Calculated properties

Q: What does DFT-PBE give for Ca1 O6 Zn5 (Cm, #8)?
A: The density is 4.852 g/cm³, the mean distance to the nearest neighbour is 2.015 Å, the lattice constant a is 12.24 Å, the lattice constant b is 3.376 Å, the lattice constant c is 7.919 Å and the β of the conventional cell is 104.5 °.

Q: What does PET-OMat-S (machine-learned potential) give for Ag1 S2 Sc1 (R3m, #160)?
A: The volume is 21.1 Å³/atom.

Task: estimate the DFT-PBE result for Ba2SnTiO6 (P4/mmm) (-1.6% biaxial strain in the (001) plane).
Answer: strain normal to the (001) plane 1.183 %

Q: What does DFT-PBE give for Ge1 Se1 Sn2 Te2 (P-3m1, #164) (shear strain of +2.4% between the [0001] and [1-100] directions)?
A: The energy relative to the unstrained cell is 2.539 meV/atom and the shear stress is 1.167 GPa.